When MnK2I5 in I4mm, No. 107 is calculated with TM, the direction-averaged hole mass mh (harmonic mean) is 1.027 m0 and the largest on-site spin moment is 3.876 Bohr magnetons.